Computed values

- orthorhombic PtPd$_2$NaSi$_2$ (Imm2): r²SCAN reflectance (450 nm) 45 %, reflectance (550 nm) 49 %, reflectance (633 nm) 53 %, reflectance (650 nm) 54 %
- trigonal ordered Ba$_{0.5}$Sr$_{0.5}$AuSb (P-3m1): r2SCAN+rVV10 reflectance (450 nm) 48 %, reflectance (550 nm) 51 %, reflectance (633 nm) 47 %, reflectance (650 nm) 46 %
- Au6GaSn2 (C2/m): r²SCAN reflectance (450 nm) 66 %, reflectance (550 nm) 68 %, reflectance (633 nm) 70 %, reflectance (650 nm) 70 %
- orthorhombic Pt$_2$RhFe (Cmmm): r²SCAN reflectance (450 nm) 67 %, reflectance (550 nm) 69 %, reflectance (633 nm) 71 %, reflectance (650 nm) 71 %
- CsHgCl2 (I4/mmm): r2SCAN+rVV10 reflectance (450 nm) 17 %, reflectance (550 nm) 22 %, reflectance (633 nm) 18 %, reflectance (650 nm) 18 %
- tetragonal Ga$_2$ZnCuSr (I-4m2): r²SCAN reflectance (450 nm) 47 %, reflectance (550 nm) 55 %, reflectance (633 nm) 60 %, reflectance (650 nm) 61 %
- tetragonal InZn$_3$Pd$_4$Ba$_2$ (P-4m2): r²SCAN reflectance (450 nm) 49 %, reflectance (550 nm) 61 %, reflectance (633 nm) 64 %, reflectance (650 nm) 64 %
- BaPa4O10 (I4/mmm): r²SCAN reflectance (450 nm) 14 %, reflectance (550 nm) 10 %, reflectance (633 nm) 10 %, reflectance (650 nm) 10 %
- Y3InO (P63/mmc): r²SCAN reflectance (450 nm) 40 %, reflectance (550 nm) 42 %, reflectance (633 nm) 44 %, reflectance (650 nm) 44 %
- rhombohedral Sn$_4$PdIr$_2$ (R-3m): r²SCAN reflectance (450 nm) 51 %, reflectance (550 nm) 49 %, reflectance (633 nm) 52 %, reflectance (650 nm) 53 %
- hexagonal BiSnRh$_2$ (P-6m2): r²SCAN reflectance (450 nm) 43 %, reflectance (550 nm) 54 %, reflectance (633 nm) 57 %, reflectance (650 nm) 57 %
- tetragonal ordered ScAs$_{0.8}$P$_{0.2}$ (I4/m): r²SCAN reflectance (450 nm) 40 %, reflectance (550 nm) 42 %, reflectance (633 nm) 43 %, reflectance (650 nm) 43 %
- La2Mg4RhPt (Amm2): r²SCAN reflectance (450 nm) 55 %, reflectance (550 nm) 58 %, reflectance (633 nm) 55 %, reflectance (650 nm) 54 %
- HfZrMoPd (P4mm): r²SCAN reflectance (450 nm) 52 %, reflectance (550 nm) 55 %, reflectance (633 nm) 54 %, reflectance (650 nm) 55 %
- SrPdCu4 (F-43m): r²SCAN reflectance (450 nm) 52 %, reflectance (550 nm) 55 %, reflectance (633 nm) 64 %, reflectance (650 nm) 65 %
- Zr2CuAs3 (P-4m2): r²SCAN reflectance (450 nm) 38 %, reflectance (550 nm) 48 %, reflectance (633 nm) 51 %, reflectance (650 nm) 52 %
- orthorhombic Al$_5$Co$_2$La (Immm): r²SCAN reflectance (450 nm) 47 %, reflectance (550 nm) 46 %, reflectance (633 nm) 47 %, reflectance (650 nm) 47 %
- tetragonal Ga$_2$PtRhCa (P4/nmm): r²SCAN reflectance (450 nm) 56 %, reflectance (550 nm) 64 %, reflectance (633 nm) 66 %, reflectance (650 nm) 66 %
- Sc3RuIn (Fmmm): r²SCAN reflectance (450 nm) 48 %, reflectance (550 nm) 52 %, reflectance (633 nm) 52 %, reflectance (650 nm) 52 %
- trigonal Pt$_2$RhSr$_6$ (P-31m): r²SCAN reflectance (450 nm) 34 %, reflectance (550 nm) 43 %, reflectance (633 nm) 48 %, reflectance (650 nm) 49 %
- monoclinic Sn$_5$Al$_2$Sr$_5$ (C2/m): r²SCAN reflectance (450 nm) 48 %, reflectance (550 nm) 50 %, reflectance (633 nm) 51 %, reflectance (650 nm) 52 %
- orthorhombic CrV$_3$B$_4$ (Pmm2): r²SCAN reflectance (450 nm) 47 %, reflectance (550 nm) 50 %, reflectance (633 nm) 57 %, reflectance (650 nm) 58 %
- tetragonal AgPdSrGe$_2$ (I-4m2): r²SCAN reflectance (450 nm) 38 %, reflectance (550 nm) 45 %, reflectance (633 nm) 51 %, reflectance (650 nm) 51 %
- Ti3Ta3Pt2 (R32): r²SCAN reflectance (450 nm) 62 %, reflectance (550 nm) 70 %, reflectance (633 nm) 66 %, reflectance (650 nm) 67 %
- tetragonal Rh$_2$CaAs$_2$ (P4/nmm): r²SCAN reflectance (450 nm) 42 %, reflectance (550 nm) 49 %, reflectance (633 nm) 56 %, reflectance (650 nm) 58 %
- tetragonal BiCu$_2$Y$_2$ (P4/mbm): r²SCAN reflectance (450 nm) 50 %, reflectance (550 nm) 52 %, reflectance (633 nm) 52 %, reflectance (650 nm) 53 %
- MgIr3Si7 (R-3c): r²SCAN reflectance (450 nm) 43 %, reflectance (550 nm) 42 %, reflectance (633 nm) 42 %, reflectance (650 nm) 42 %
- tetragonal Al$_4$ZnAg$_3$Ca$_2$ (P-4m2): r²SCAN reflectance (450 nm) 51 %, reflectance (550 nm) 67 %, reflectance (633 nm) 66 %, reflectance (650 nm) 66 %
- cubic AuBa (Pm-3m): r²SCAN reflectance (450 nm) 24 %, reflectance (550 nm) 37 %, reflectance (633 nm) 42 %, reflectance (650 nm) 44 %
- CaTa4N6 (Cmcm): r²SCAN reflectance (450 nm) 33 %, reflectance (550 nm) 48 %, reflectance (633 nm) 57 %, reflectance (650 nm) 57 %
- Rh6AuZn5 (Immm): r²SCAN reflectance (450 nm) 55 %, reflectance (550 nm) 55 %, reflectance (633 nm) 56 %, reflectance (650 nm) 56 %
- orthorhombic Ir$_8$Mg$_3$B$_6$ (Fmmm): r²SCAN reflectance (450 nm) 45 %, reflectance (550 nm) 46 %, reflectance (633 nm) 50 %, reflectance (650 nm) 51 %